Relaxed structures from a DFT study of a Si dangling bond (backed by three Si, a centre of the Pb family) near the interface of SiO2 on Si0.75Ge0.25(110) strained to Si

They can include metastable forms and reference structures, such as a clean host or a free molecule. Learned potentials proposed many of the starting structures, and made any amorphous part.

A reaction's end (Ge24H7O73SSi128, net moment 1 μB), relaxed in r2SCAN:
233
Lattice="10.8886 0 0 0 11.5491 0 -0.1192 0.8476 31.2664" pbc="T T T"
Si 1.511 4.107 0.539
Si 1.495 0.326 0.612
Si 7.94 2.165 0.632
Si 7.978 6.082 0.63
Si 2.867 6.046 0.67
Si 1.462 7.907 0.652
Si 2.73 9.886 0.695
Si 2.898 2.209 0.764
Si 6.691 4.14 0.831
Si 6.724 8.039 0.841
Si 8.083 9.941 0.803
Si 6.641 0.219 0.854
Si 9.506 2.206 2.448
Si 0.014 0.307 2.502
Si 0.029 4.125 2.451
Si 9.506 6.029 2.46
Ge 0.026 7.954 2.573
Si 9.552 9.928 2.613
Si 4.034 6.053 2.703
Si 3.996 9.908 2.683
Si 5.35 0.253 2.776
Si 4.047 2.186 2.779
Ge 5.406 4.127 2.801
Ge 5.403 7.998 2.788
Si 1.249 0.273 4.536
Si 8.17 2.197 4.455
Si 1.295 4.163 4.483
Si 8.209 6.046 4.485
Si 6.793 0.293 4.605
Ge 2.621 2.202 4.639
Si 6.864 4.131 4.646
Si 2.678 6.049 4.596
Si 1.31 7.946 4.607
Ge 2.655 9.904 4.626
Ge 8.193 9.907 4.591
Si 6.834 7.949 4.663
Si 10.861 0.247 6.502
Si 5.469 0.26 6.547
Ge 9.478 2.172 6.468
Si 5.481 4.145 6.544
Ge -0.01 4.153 6.486
Si 4.093 6.044 6.496
Si 9.506 6.089 6.455
Si -0.016 7.981 6.542
Ge 4.087 2.209 6.58
Si 5.445 7.973 6.562
Si 4.093 9.901 6.551
Si 9.522 9.891 6.568
Ge 8.135 6.063 8.412
Ge 1.356 0.269 8.463
Si 6.805 0.268 8.472
Si 2.714 2.222 8.52
Si 8.14 2.191 8.456
Si 1.347 4.108 8.469
Si 6.788 4.102 8.478
Ge 2.729 6.051 8.464
Si 1.351 7.997 8.465
Si 6.761 8.007 8.515
Si 2.75 9.876 8.488
Si 8.158 9.899 8.486
Si 9.503 2.189 10.383
Si 0.003 4.087 10.4
Ge 5.433 4.124 10.443
Si 4.092 6.082 10.42
Ge 9.559 6.064 10.383
Si 0.032 8.02 10.418
Si 9.528 9.901 10.4
Si -0.019 11.822 10.434
Ge 5.422 11.816 10.424
Si 4.027 2.202 10.451
Si 5.442 7.986 10.469
Si 4.051 9.866 10.454
Si 8.151 2.193 12.314
Si 1.334 4.099 12.343
Ge 2.693 6.062 12.343
Si 2.699 2.189 12.383
Si 6.803 4.1 12.392
Ge 8.157 6.056 12.37
Si 1.333 8.018 12.385
Si 6.759 7.99 12.424
Si 2.722 9.901 12.4
Ge 8.176 9.896 12.371
Si 1.358 11.807 12.359
Si 6.793 11.834 12.376
Si 4.09 2.187 14.282
Ge 9.533 2.212 14.253
Si 0.025 4.145 14.292
Si 5.449 4.095 14.307
Ge 4.107 6.072 14.331
Si 9.565 6.071 14.285
Si 0.011 7.977 14.333
Si 9.514 9.844 14.348
Si 5.426 11.819 14.284
Si 5.441 8.034 14.385
Si 4.042 9.917 14.371
Ge 0.025 11.771 14.351
Si 2.796 2.155 16.226
Ge 8.17 2.184 16.244
Si 1.464 4.086 16.156
Si 6.793 4.138 16.219
Ge 8.136 6.089 16.182
Si 8.12 9.89 16.233
Si 6.794 11.783 16.18
Si 2.73 6.026 16.27
Si 1.377 11.832 16.324
Ge 1.323 7.971 16.359
Si 6.695 8.014 16.394
Si 2.735 9.913 16.369
Si 4.279 2.166 18.06
Si 9.588 2.344 18.15
Si 0.168 4.186 18.057
Si 9.549 5.983 18.062
Si 9.468 9.987 18.134
Si 5.514 11.745 18.122
Si 5.489 4.149 18.16
Si 4.002 5.962 18.229
Si 10.729 8.014 18.286
Si 0.379 0.688 18.441
Si 5.268 7.923 18.379
Si 4.004 9.969 18.387
H 1.365 1.757 18.8
O 8.606 5.543 19.35
O 8.596 2.788 19.386
O 0.99 4.277 19.499
O 8.645 10.258 19.529
O 6.465 11.745 19.476
O 6.375 4.154 19.563
O 3.082 5.886 19.597
O 0.624 11.178 19.692
O 6.093 7.654 19.803
O 3.111 10.265 19.752
Si 7.949 4.176 19.926
S 3.382 2.06 20.005
Si 7.471 10.914 20.426
Si 1.861 5.261 20.454
H 4.59 1.995 20.603
Si 0.323 7.913 20.583
Si 1.779 10.547 20.651
O 0.931 6.466 20.992
H 9.875 8.034 21.201
O 1.26 9.103 21.167
O 6.728 9.719 21.228
Si 6.135 8.215 21.314
O 8.236 4.173 21.489
O 8.057 11.959 21.508
O 2.378 4.505 21.776
O 4.661 8.282 22.003
O 1.944 11.472 21.964
O 7 7.244 22.299
O 4.876 4.01 22.606
O 3.059 2.111 22.794
Si 3.284 3.715 22.825
Si 8.695 4.626 22.949
Si 7.636 0.867 23.002
O 6.538 2.046 22.985
O 9.182 6.179 23.028
Si 2.017 0.953 23.213
O 9.921 3.722 23.457
Si 8.108 7.307 23.498
O 0.612 1.648 23.613
Si 6.035 3.45 23.606
Si 4.462 8.353 23.613
O 8.421 8.902 23.67
O 6.951 11.172 23.739
O 8.934 1.306 23.829
O 7.327 4.407 23.815
O 3.22 9.292 23.993
Si 10.151 2.294 24.188
O 4.138 6.875 24.218
O 5.834 8.922 24.27
O 2.901 4.139 24.35
Si 7.222 9.746 24.41
O 2.558 11.735 24.531
H 0.368 9.049 24.847
O 0.75 9.929 24.85
Si 2.334 10.203 25
O 5.321 3.296 25.061
O 7.838 6.878 25.059
Si 3.89 3.837 25.608
O 10.123 2.542 25.794
Si 3.639 6.72 25.76
O 2.036 6.994 25.865
O 7.59 9.999 25.962
O 10.315 7.155 26.113
O 9.075 4.891 26.332
Si 8.829 6.489 26.284
O 4.034 5.269 26.361
H 6.648 0.768 26.503
O 2.83 9.985 26.532
O 3.264 2.709 26.558
O 4.412 7.868 26.582
Si 0.825 7.032 26.934
Si 9.461 3.449 26.959
Si 6.75 10.944 26.995
O 5.287 10.32 27.174
Si 4.076 9.285 27.288
O 8.122 2.808 27.618
O 8.167 7.052 27.642
O 1.376 1.306 27.796
O 0.908 5.732 27.86
O 0.997 8.283 27.927
Si 2.648 2.278 27.973
O 10.468 3.591 28.222
O 7.463 10.911 28.447
O 9.86 12.041 28.539
O 9.665 9.439 28.706
O 2.166 3.613 28.761
Si 0.792 4.462 28.831
O 3.869 8.894 28.848
O 3.74 1.478 28.863
O 7.388 4.963 28.92
Si 7.451 3.363 28.986
Si 7.443 6.561 28.994
Si 0.531 12.126 28.961
O 5.927 2.85 29.069
O 5.939 7.161 29.08
Si 0.335 9.185 29.071
O 1.098 10.615 29.131
Si 8.922 10.83 29.086
Si 4.78 7.998 29.849
Si 4.809 2.067 29.922
O 8.307 2.915 30.301
O 8.335 6.986 30.293
O 0.651 1.334 30.391
O 0.542 4.895 30.37
O 0.446 8.531 30.544
O 3.796 6.986 30.649
O 8.862 10.923 30.694
O 5.535 0.91 30.783
H 3.556 10.749 30.822
O 4.013 3.058 30.922
O 5.524 9.011 30.863
H 5.601 5.036 30.978

A reaction's end (Ge24H7O73SSi128, net moment 1 μB), relaxed in r2SCAN:
233
Lattice="10.8886 0 0 0 11.5491 0 -0.1192 0.8476 31.2664" pbc="T T T"
Si 1.508 4.105 0.548
Si 1.492 0.326 0.614
Si 7.936 2.165 0.633
Si 7.976 6.08 0.632
Si 2.865 6.044 0.674
Si 1.464 7.906 0.655
Si 2.729 9.887 0.695
Si 2.897 2.208 0.768
Si 6.688 4.139 0.833
Si 6.722 8.038 0.844
Si 8.08 9.94 0.807
Si 6.637 0.218 0.852
Si 9.502 2.204 2.448
Si 0.01 0.305 2.501
Si 0.024 4.122 2.454
Si 9.504 6.027 2.461
Ge 0.023 7.953 2.571
Si 9.549 9.926 2.615
Si 4.033 6.05 2.706
Si 3.995 9.906 2.682
Si 5.351 0.25 2.776
Si 4.047 2.183 2.778
Ge 5.404 4.124 2.803
Ge 5.4 7.996 2.789
Si 1.247 0.269 4.532
Si 8.169 2.193 4.457
Si 1.293 4.16 4.483
Si 8.206 6.043 4.487
Si 6.793 0.289 4.607
Ge 2.619 2.199 4.636
Si 6.864 4.128 4.648
Si 2.675 6.046 4.599
Si 1.308 7.942 4.605
Ge 2.652 9.9 4.624
Ge 8.191 9.902 4.594
Si 6.83 7.945 4.664
Si 10.86 0.241 6.498
Si 5.468 0.254 6.549
Ge 9.479 2.169 6.47
Si 5.481 4.143 6.544
Ge -0.011 4.152 6.486
Si 4.092 6.04 6.496
Si 9.505 6.087 6.454
Si -0.016 7.976 6.54
Si 4.092 9.897 6.55
Ge 4.088 2.206 6.573
Si 5.442 7.968 6.561
Si 9.523 9.886 6.569
Ge 8.134 6.062 8.412
Ge 1.356 0.265 8.456
Si 6.808 0.262 8.473
Si 2.713 2.219 8.508
Si 8.14 2.188 8.458
Si 1.346 4.105 8.466
Si 6.79 4.1 8.476
Ge 2.729 6.047 8.466
Si 1.352 7.996 8.462
Si 6.76 8.007 8.512
Si 2.752 9.874 8.487
Si 8.161 9.894 8.486
Si 4.034 2.198 10.428
Si 9.508 2.184 10.383
Si 0.003 4.081 10.393
Ge 5.433 4.121 10.438
Si 4.098 6.085 10.423
Ge 9.565 6.063 10.382
Si 0.037 8.019 10.419
Si 4.055 9.864 10.447
Si 9.533 9.898 10.396
Si -0.018 11.816 10.424
Ge 5.426 11.812 10.424
Si 5.445 7.987 10.467
Si 2.698 2.185 12.346
Si 8.153 2.189 12.312
Si 1.343 4.103 12.328
Ge 2.703 6.064 12.348
Si 1.371 11.798 12.337
Si 6.804 4.097 12.389
Ge 8.155 6.056 12.367
Si 1.336 8.019 12.382
Si 6.758 7.989 12.422
Si 2.737 9.892 12.399
Ge 8.178 9.894 12.369
Si 6.795 11.835 12.381
Si 4.09 2.177 14.241
Ge 9.555 2.221 14.239
Si 5.453 4.085 14.31
Si 0.034 4.161 14.275
Ge 4.124 6.074 14.332
Si 9.572 6.074 14.271
Si 0.011 7.983 14.322
Si 9.52 9.855 14.349
Ge 0.038 11.775 14.327
Si 5.44 11.82 14.305
Si 5.451 8.038 14.39
Si 4.052 9.92 14.385
Si 1.468 4.124 16.141
Si 2.76 2.172 16.156
Si 6.814 4.117 16.213
Ge 8.143 6.079 16.172
Si 8.127 9.892 16.239
Si 6.815 11.804 16.206
Ge 8.246 2.195 16.267
Si 2.751 6.045 16.278
Si 1.364 11.833 16.321
Ge 1.323 7.984 16.357
Si 6.72 8.023 16.387
Si 2.741 9.924 16.38
Si 4.319 2.176 17.892
Si 0.204 4.217 18.059
Si 9.537 5.956 18.06
Si 5.521 11.726 18.144
Si 9.704 2.338 18.186
Si 5.52 4.163 18.166
Si 4.044 5.999 18.221
Si 9.418 9.97 18.172
Si -0.026 11.805 18.241
Si 10.685 7.99 18.259
Si 5.32 7.945 18.364
Si 4.007 9.957 18.391
O 8.669 2.752 19.408
O 8.605 5.503 19.353
O 1.096 4.366 19.506
O 6.439 11.751 19.517
H 2.259 1.185 19.566
H 2.273 3.121 19.614
O 6.401 4.078 19.566
O 3.172 5.96 19.632
O 8.535 10.13 19.567
O 0.902 11.578 19.622
S 3.211 2.132 19.829
O 6.108 7.667 19.809
O 3.145 10.269 19.798
Si 7.978 4.123 19.933
Si 1.928 5.399 20.482
Si 0.245 7.952 20.537
Si 7.42 10.878 20.461
Si 1.784 10.621 20.624
O 1.008 6.593 21.028
O 1.045 9.27 21.063
H 9.813 7.968 21.193
Si 6.104 8.2 21.331
O 6.631 9.732 21.292
O 8.245 4.142 21.501
O 8.056 11.917 21.525
O 2.445 4.539 21.743
O 4.622 8.219 22.008
O 1.99 11.511 21.951
O 6.986 7.231 22.304
O 4.905 4.017 22.61
O 3.046 2.154 22.755
Si 3.313 3.748 22.836
Si 7.646 0.853 23.013
O 6.549 2.034 22.999
Si 8.708 4.612 22.955
O 9.179 6.17 23.02
Si 2.045 0.977 23.22
O 9.948 3.721 23.457
Si 8.101 7.295 23.496
O 0.635 1.645 23.637
Si 6.054 3.438 23.617
Si 4.442 8.334 23.617
O 8.409 8.892 23.664
O 8.958 1.304 23.811
O 7.349 4.388 23.832
O 6.965 11.174 23.778
O 3.197 9.276 23.986
Si 10.164 2.292 24.196
O 4.128 6.861 24.235
O 5.816 8.922 24.253
O 2.916 4.157 24.354
Si 7.212 9.73 24.417
O 2.619 11.746 24.512
O 0.756 10.004 24.835
H 0.333 9.146 24.914
Si 2.348 10.222 24.996
O 5.323 3.294 25.065
O 7.835 6.868 25.057
Si 3.898 3.84 25.62
O 10.119 2.54 25.799
Si 3.636 6.716 25.781
O 2.032 6.977 25.877
O 7.577 9.953 25.974
O 10.31 7.165 26.113
O 9.083 4.894 26.332
Si 8.826 6.49 26.288
O 4.042 5.266 26.38
H 6.684 0.746 26.495
O 3.255 2.706 26.55
O 2.832 9.991 26.526
O 4.408 7.875 26.584
Si 0.816 7.035 26.941
Si 9.457 3.45 26.965
Si 6.757 10.925 27
O 5.279 10.332 27.173
Si 4.074 9.292 27.295
O 8.115 2.812 27.615
O 8.16 7.054 27.641
O 1.368 1.311 27.792
O 0.88 5.742 27.877
O 1.002 8.297 27.915
Si 2.641 2.282 27.972
O 10.465 3.587 28.226
O 7.464 10.891 28.452
O 9.855 12.038 28.54
O 2.163 3.625 28.746
O 9.67 9.437 28.706
Si 0.783 4.463 28.839
O 3.734 1.481 28.858
O 7.378 4.965 28.91
O 3.865 8.899 28.851
Si 7.442 3.366 28.985
Si 7.435 6.563 28.995
Si 0.527 12.13 28.962
O 5.918 2.852 29.061
O 5.931 7.165 29.075
Si 0.342 9.188 29.072
O 1.1 10.621 29.127
Si 8.924 10.824 29.093
Si 4.803 2.07 29.92
Si 4.775 7.999 29.853
O 8.299 2.918 30.298
O 8.329 6.985 30.29
O 0.651 1.34 30.389
O 0.537 4.886 30.378
O 0.458 8.526 30.537
O 3.789 6.986 30.647
O 8.865 10.918 30.698
O 5.532 0.913 30.779
H 3.551 10.751 30.818
O 4.003 3.061 30.915
O 5.522 9.011 30.863
H 5.6 5.035 30.977

A reaction's end (Ge24H7O73SSi128, net moment 1 μB), relaxed in r2SCAN:
233
Lattice="10.8886 0 0 0 11.5491 0 -0.1192 0.8476 31.2664" pbc="T T T"
Si 1.508 4.1 0.54
Si 1.496 0.325 0.607
Si 7.939 2.164 0.63
Si 7.979 6.084 0.629
Si 1.466 7.905 0.649
Si 2.865 6.04 0.672
Si 2.732 9.886 0.691
Si 6.638 0.221 0.848
Si 2.899 2.207 0.764
Si 6.694 4.141 0.83
Si 6.723 8.04 0.84
Si 8.081 9.943 0.8
Si 9.506 2.206 2.447
Si 0.014 0.307 2.497
Si 0.027 4.125 2.452
Si 9.508 6.03 2.459
Ge 0.028 7.956 2.57
Si 9.552 9.928 2.61
Si 4.034 6.053 2.704
Si 3.997 9.909 2.679
Si 5.353 0.253 2.774
Si 4.051 2.186 2.775
Ge 5.409 4.128 2.8
Ge 5.403 7.999 2.787
Si 1.25 0.274 4.53
Si 8.172 2.198 4.454
Si 1.297 4.164 4.482
Si 8.211 6.048 4.483
Si 6.797 0.293 4.604
Ge 2.623 2.203 4.633
Si 6.867 4.133 4.645
Si 2.679 6.051 4.597
Si 1.312 7.948 4.604
Ge 2.657 9.906 4.622
Ge 8.195 9.907 4.59
Si 6.835 7.95 4.662
Si -0.025 0.248 6.497
Si 5.472 0.262 6.546
Ge 9.481 2.174 6.467
Si 5.484 4.148 6.542
Ge -0.008 4.155 6.484
Si 4.096 6.046 6.495
Si 9.51 6.092 6.453
Si -0.013 7.984 6.541
Si 4.096 9.904 6.546
Ge 4.091 2.212 6.571
Si 5.447 7.976 6.56
Si 9.525 9.893 6.567
Ge 8.139 6.067 8.409
Ge 1.359 0.272 8.457
Si 6.809 0.27 8.472
Si 2.717 2.225 8.507
Si 8.143 2.194 8.455
Si 1.351 4.112 8.467
Si 6.793 4.106 8.477
Ge 2.734 6.054 8.464
Si 1.356 8.001 8.464
Si 6.765 8.01 8.512
Si 2.754 9.88 8.483
Si 8.163 9.902 8.485
Si 4.033 2.206 10.432
Si 9.508 2.192 10.382
Si 0.004 4.092 10.396
Ge 5.439 4.128 10.442
Si 4.098 6.089 10.42
Ge 9.563 6.069 10.38
Si 0.038 8.024 10.418
Si 4.056 9.87 10.448
Si 9.534 9.906 10.4
Si -0.014 11.826 10.43
Ge 5.428 11.82 10.426
Si 5.449 7.993 10.467
Si 8.159 2.197 12.316
Si 1.336 4.108 12.338
Ge 2.698 6.066 12.342
Si 2.697 2.195 12.35
Si 6.811 4.105 12.393
Ge 8.159 6.064 12.366
Si 1.337 8.025 12.388
Si 6.767 8 12.423
Si 2.729 9.908 12.393
Ge 8.19 9.907 12.376
Si 1.365 11.812 12.355
Si 6.8 11.84 12.382
Si 4.095 2.191 14.232
Ge 9.548 2.219 14.254
Si 5.459 4.093 14.311
Si 0.026 4.161 14.287
Ge 4.113 6.074 14.328
Si 9.559 6.08 14.287
Si 0.006 7.986 14.334
Si 5.438 11.828 14.296
Si 5.442 8.036 14.38
Si 4.05 9.923 14.361
Si 9.523 9.865 14.364
Ge 0.052 11.79 14.365
Si 1.474 4.118 16.147
Si 2.822 2.211 16.173
Si 6.796 4.12 16.234
Ge 8.12 6.084 16.182
Si 8.098 9.881 16.232
Si 6.797 11.801 16.211
Ge 8.217 2.189 16.266
Si 2.741 6.052 16.27
Ge 1.315 7.983 16.356
Si 6.685 8.016 16.387
Si 2.743 9.904 16.351
Si 1.449 11.866 16.509
H 2.096 0.555 17.946
Si 4.255 2.209 18.04
Si 0.189 4.207 18.058
Si 9.542 5.972 18.055
Si 5.488 11.769 18.146
Si 9.669 2.333 18.185
Si 5.501 4.163 18.189
Si 4.031 5.995 18.221
Si 9.37 9.946 18.174
Si 10.698 8.001 18.273
Si 10.785 11.789 18.333
Si 5.276 7.958 18.385
Si 3.975 9.982 18.383
O 8.637 2.786 19.39
O 8.626 5.536 19.36
O 1.017 4.357 19.507
O 6.428 11.739 19.503
O 6.402 4.152 19.576
O 3.119 5.935 19.595
O 8.469 10.056 19.559
H 2.173 2.771 19.67
O 3.026 10.24 19.721
O 6.087 7.668 19.814
O 0.646 11.473 19.766
S 3.209 1.936 19.878
Si 7.976 4.164 19.935
Si 1.901 5.341 20.468
Si 7.389 10.857 20.456
Si 0.284 7.94 20.571
Si 1.731 10.635 20.637
O 1.002 6.552 21.029
O 1.102 9.224 21.125
H 9.829 7.963 21.179
Si 6.081 8.196 21.338
O 6.588 9.735 21.306
O 8.269 4.159 21.497
O 8.052 11.893 21.504
O 2.431 4.502 21.733
O 4.599 8.208 22.012
O 1.985 11.475 21.991
O 6.972 7.232 22.309
O 4.915 4.016 22.596
O 3.086 2.12 22.787
Si 3.326 3.718 22.806
Si 7.659 0.852 22.991
O 6.572 2.04 22.979
Si 8.716 4.622 22.957
O 9.177 6.183 23.028
Si 2.057 0.963 23.231
O 9.956 3.734 23.466
Si 8.09 7.298 23.499
O 0.657 1.663 23.644
Si 6.061 3.437 23.6
Si 4.426 8.334 23.62
O 8.394 8.895 23.667
O 8.983 1.303 23.77
O 7.354 4.392 23.825
O 6.977 11.188 23.78
O 3.173 9.259 24.001
Si 10.176 2.295 24.183
O 4.135 6.859 24.243
O 5.797 8.943 24.247
O 2.93 4.152 24.327
Si 7.199 9.739 24.413
O 2.606 11.736 24.541
H 0.335 9.116 24.855
O 0.739 9.986 24.874
Si 2.333 10.211 25.01
O 5.333 3.285 25.051
O 7.826 6.869 25.061
Si 3.903 3.83 25.594
O 10.106 2.53 25.791
Si 3.638 6.704 25.782
O 2.034 6.969 25.882
O 7.557 9.954 25.975
O 10.308 7.157 26.11
O 9.076 4.89 26.335
Si 8.823 6.487 26.283
O 4.042 5.25 26.372
H 6.647 0.742 26.498
O 3.26 2.7 26.535
O 2.828 9.978 26.539
O 4.407 7.859 26.599
Si 0.814 7.03 26.938
Si 9.455 3.443 26.956
Si 6.74 10.923 27.004
O 5.275 10.314 27.209
Si 4.066 9.276 27.304
O 8.114 2.808 27.616
O 8.163 7.052 27.642
O 1.376 1.305 27.788
O 0.873 5.74 27.88
O 0.995 8.288 27.92
Si 2.648 2.28 27.955
O 10.465 3.577 28.218
O 7.465 10.904 28.45
O 9.861 12.041 28.538
O 2.165 3.619 28.737
O 9.666 9.439 28.709
Si 0.783 4.455 28.829
O 3.74 1.485 28.851
O 7.391 4.964 28.923
O 3.85 8.88 28.862
Si 7.449 3.365 28.985
Si 7.443 6.563 28.995
Si 0.533 12.128 28.956
O 5.924 2.857 29.069
O 5.937 7.161 29.084
Si 0.338 9.187 29.069
O 1.099 10.617 29.13
Si 8.924 10.83 29.087
Si 4.805 2.071 29.915
Si 4.776 7.99 29.856
O 8.306 2.913 30.299
O 8.336 6.99 30.292
O 0.657 1.338 30.385
O 0.539 4.872 30.374
O 0.452 8.529 30.54
O 3.801 6.971 30.658
O 8.866 10.926 30.695
O 5.529 0.914 30.78
H 3.558 10.751 30.819
O 4.006 3.062 30.915
O 5.518 9.008 30.867
H 5.602 5.034 30.978

A reaction's end (Ge24H7O73SSi128, net moment 1 μB), relaxed in r2SCAN:
233
Lattice="10.8886 0 0 0 11.5491 0 -0.1192 0.8476 31.2664" pbc="T T T"
Si 1.51 4.099 0.546
Si 1.5 0.326 0.609
Si 7.942 2.167 0.632
Si 7.981 6.083 0.627
Si 1.468 7.906 0.648
Si 2.867 6.041 0.668
Si 2.735 9.886 0.694
Si 2.903 2.208 0.772
Si 6.694 4.141 0.831
Si 6.726 8.04 0.839
Si 8.085 9.942 0.8
Si 6.644 0.221 0.857
Si 9.508 2.206 2.449
Si 0.016 0.306 2.498
Si 0.03 4.125 2.457
Si 9.508 6.029 2.459
Ge 0.029 7.954 2.57
Si 9.554 9.927 2.611
Si 4.034 6.052 2.703
Si 3.999 9.908 2.682
Si 5.354 0.252 2.779
Si 4.051 2.185 2.784
Ge 5.408 4.127 2.8
Ge 5.405 7.997 2.786
Si 1.25 0.272 4.533
Si 8.171 2.196 4.455
Si 1.297 4.162 4.488
Si 8.21 6.045 4.484
Si 6.796 0.291 4.608
Ge 2.623 2.201 4.641
Si 6.865 4.131 4.645
Si 2.679 6.049 4.597
Si 1.312 7.946 4.605
Ge 2.656 9.903 4.625
Ge 8.195 9.905 4.59
Si 6.834 7.947 4.663
Si 10.861 0.245 6.498
Si 5.47 0.258 6.549
Ge 9.479 2.171 6.467
Si 5.481 4.144 6.542
Ge -0.009 4.152 6.491
Si 4.093 6.043 6.497
Si 9.508 6.088 6.453
Si -0.015 7.98 6.541
Ge 4.088 2.208 6.582
Si 5.446 7.972 6.562
Si 4.094 9.9 6.55
Si 9.523 9.889 6.568
Ge 8.137 6.061 8.409
Ge 1.355 0.266 8.46
Si 6.806 0.266 8.474
Si 2.713 2.219 8.52
Si 8.14 2.189 8.454
Si 1.347 4.106 8.477
Si 6.789 4.1 8.475
Ge 2.73 6.048 8.466
Si 1.351 7.995 8.464
Si 6.762 8.004 8.515
Si 2.75 9.875 8.487
Si 8.158 9.896 8.486
Si 9.503 2.185 10.382
Si 0.004 4.082 10.411
Ge 5.433 4.12 10.437
Si 4.093 6.08 10.421
Ge 9.559 6.059 10.381
Si 0.032 8.016 10.417
Si 9.527 9.895 10.402
Si -0.022 11.816 10.428
Ge 5.423 11.814 10.427
Si 4.026 2.199 10.451
Si 5.441 7.985 10.468
Si 4.052 9.864 10.451
Si 8.149 2.19 12.311
Ge 2.693 6.056 12.344
Si 1.36 11.801 12.347
Si 2.698 2.182 12.382
Si 1.334 4.096 12.361
Si 6.797 4.093 12.389
Ge 8.147 6.054 12.361
Si 1.337 8.015 12.383
Si 6.752 7.988 12.427
Si 2.727 9.899 12.399
Ge 8.178 9.891 12.377
Si 6.796 11.828 12.378
Ge 9.541 2.212 14.241
Si 4.082 2.157 14.286
Si 5.433 4.073 14.299
Si 0.016 4.157 14.309
Ge 4.095 6.055 14.337
Si 9.557 6.077 14.268
Si 0.014 7.976 14.33
Ge 0.037 11.776 14.34
Si 5.443 11.806 14.296
Si 5.431 8.018 14.389
Si 9.522 9.846 14.354
Si 4.046 9.913 14.374
Si 2.791 2.188 16.234
Ge 8.195 2.189 16.238
Si 1.433 4.12 16.19
Si 6.791 4.118 16.195
Ge 8.117 6.07 16.153
Si 8.129 9.856 16.245
Si 6.82 11.772 16.194
Si 2.729 6.035 16.286
Si 1.367 11.858 16.333
Ge 1.331 7.985 16.352
Si 6.685 8.007 16.393
Si 2.729 9.934 16.362
Si 9.592 5.918 17.974
Si 4.291 2.169 18.063
Si 5.52 4.141 18.149
Si 5.518 11.736 18.124
Si 9.604 2.26 18.165
Si 4.027 5.948 18.23
Si 9.434 9.909 18.178
Si -0.049 11.782 18.241
Si 0.572 3.689 18.312
Si 10.737 7.936 18.273
Si 5.263 7.926 18.382
Si 3.99 9.973 18.381
H 1.53 2.58 18.626
O 8.753 5.385 19.273
O 8.595 2.669 19.4
O 6.435 4.153 19.534
O 6.465 11.713 19.48
O 3.134 5.82 19.605
O 8.546 10.076 19.568
O 0.821 11.651 19.631
O 0.774 4.638 19.661
O 3.077 10.255 19.738
O 6.087 7.658 19.808
Si 8.004 4.092 19.904
S 3.383 2.088 20.006
Si 7.431 10.849 20.445
H 4.561 1.823 20.61
Si 1.892 5.418 20.55
Si 0.32 7.995 20.573
Si 1.762 10.738 20.582
O 0.981 9.396 21.028
O 1.21 6.758 21.135
H 9.863 7.926 21.174
Si 6.089 8.194 21.331
O 6.625 9.722 21.285
O 8.286 4.152 21.467
O 8.055 11.901 21.503
O 2.375 4.566 21.826
O 4.609 8.22 22.005
O 2.005 11.534 21.962
O 6.972 7.228 22.306
O 4.892 4.042 22.61
O 3.079 2.16 22.819
O 6.544 2.046 22.949
Si 3.3 3.763 22.85
Si 8.719 4.624 22.931
Si 7.644 0.863 22.983
O 9.178 6.185 23.005
Si 2.05 0.988 23.227
O 9.954 3.743 23.461
Si 8.095 7.299 23.491
O 0.638 1.662 23.638
Si 6.052 3.447 23.59
Si 4.428 8.338 23.614
O 8.393 8.898 23.659
O 8.953 1.329 23.776
O 7.351 4.395 23.791
O 6.965 11.193 23.767
O 3.175 9.265 23.99
Si 10.164 2.305 24.18
O 4.139 6.864 24.242
O 5.799 8.946 24.243
O 2.934 4.171 24.383
Si 7.199 9.745 24.404
O 2.597 11.742 24.527
H 0.34 9.112 24.869
O 0.741 9.983 24.868
Si 2.334 10.216 25
O 5.35 3.29 25.053
O 7.842 6.868 25.053
Si 3.932 3.841 25.625
O 10.106 2.534 25.789
Si 3.657 6.709 25.787
O 2.051 6.957 25.897
O 7.56 9.966 25.963
O 10.321 7.152 26.111
O 9.078 4.89 26.335
Si 8.833 6.487 26.282
O 4.087 5.266 26.39
H 6.657 0.755 26.492
O 2.835 9.989 26.529
O 3.302 2.707 26.568
O 4.421 7.877 26.589
Si 0.825 7.029 26.944
Si 9.457 3.444 26.958
Si 6.747 10.935 26.996
O 5.279 10.332 27.205
Si 4.073 9.29 27.297
O 8.117 2.808 27.619
O 8.168 7.053 27.638
O 1.384 1.313 27.788
O 0.874 5.748 27.899
O 1.002 8.297 27.914
Si 2.657 2.284 27.973
O 10.47 3.579 28.218
O 7.473 10.912 28.441
O 9.868 12.046 28.537
O 2.168 3.625 28.748
O 9.673 9.445 28.706
Si 0.782 4.455 28.839
O 3.735 1.48 28.878
O 7.386 4.965 28.918
O 3.857 8.888 28.854
Si 7.448 3.365 28.987
Si 7.444 6.564 28.99
Si 0.541 12.133 28.955
O 5.924 2.853 29.072
O 5.939 7.165 29.078
Si 0.344 9.192 29.066
O 1.107 10.622 29.127
Si 8.93 10.836 29.084
Si 4.81 2.071 29.929
Si 4.778 7.995 29.851
O 8.306 2.918 30.301
O 8.336 6.987 30.289
O 0.663 1.341 30.386
O 0.533 4.865 30.385
O 0.458 8.532 30.536
O 3.8 6.978 30.652
O 8.866 10.929 30.692
O 5.537 0.913 30.788
H 3.561 10.75 30.822
O 4.016 3.065 30.929
O 5.522 9.01 30.864
H 5.604 5.036 30.977
